{"formula": "delafossite copper scandium oxide", "sg": "No. 166", "xc": "RPBE", "remark": "doubtful: it includes the strain energy of another functional's geometry", "formation energy [eV/atom]": -2.24}
{"formula": "Ti3Co3Ge2Si", "sg": "No. 174", "xc": "WC", "remark": "doubtful: it includes the strain energy of another functional's geometry", "formation energy [eV/atom]": -0.71}